Computed values

amorphous In-Ga-Zn oxide (In:Ga:Zn = 2:1:1), O atom (bonded to 3 Ga and 1 Zn; to 2 Ga and 1 Zn without the defect; 2.80 Å from the defect) at interstitial H (charge -1; as a hydroxyl; nearest metals Ga at 2.4 Å, Ga at 2.7 Å, In at 2.7 Å, Ga at 2.8 Å and Ga at 3.1 Å) by LAK on r2SCAN geometries (remark: such values missed their lab check; a learned potential made the glass; the structure isn't a minimum in HSE06; it may ionize in a larger cell; metals trap two of the electrons, and in HSE06 such forms are almost never as stable as charge +1) → ¹⁷O quadrupolar coupling constant C_Q 3.91 MHz
amorphous In-Ga-Zn oxide (In:Ga:Zn = 5:1:6), O atom (bonded to 1 Ga and 3 Zn; to 3 Zn without the defect; 2.78 Å from the defect) at interstitial H (charge -1; as H on metal; nearest metals Zn at 1.7 Å, In at 2.0 Å, In at 2.6 Å, Zn at 3.0 Å and Ga at 3.1 Å) by HSE06 on r2SCAN geometries (remark: such values missed their lab check; a learned potential made the glass; usually not the lowest form at this charge) → ¹⁷O quadrupolar coupling constant C_Q 1.64 MHz
P4mm KNbO₃(001) ferroelectric capacitor with VO₂-terminated SrVO₃(001) top and bottom electrodes in short circuit, 17 cation planes thick, ending in KO, cubic perovskite SrVO3 strained to fit the film, abrupt single-domain model, at the interface that the polarization points away from by r2SCAN+rVV10 (remark: not checked against measurements) → interlayer spacing between the last cation layer of the film and the first electrode layer 1.93 Å, out-of-plane buckling of the electrode's atomic layer adjacent to the film 0.17 Å, Q_Bader/A of the electrode's nearer half 1.08 e/nm², mean Bader charge q_Bader of the film's outermost O -1.08 e, furthest extent of the film's oxygen beyond its last cation layer towards the electrode 0.08 Å
amorphous hydrogenated silicon nitride (SiN:H) with 20 atomic percent hydrogen (simulation cell Si₄₄N₆₂H₂₆), reaction Si-N + H2S → Si-SH + H-N of one molecule with one Si-N bond, at one 1.79 Å bond picked for a low transition state, for a low product and as typical, with the attacked Si bonded to 1 H and 3 N, and the leaving N to 1 H and 2 Si at angles of 109° and 136° to the bond by PBE0-D3(BJ) on r2SCAN+rVV10 geometries (remark: barely checked against measurements; the glass is a bond-switching model; probably about 0.2 eV too low, to judge by coupled cluster on molecules; includes a lasting rearrangement of the glass) → barrier height ΔE‡ relative to the infinitely separated molecule and glass 0.01 eV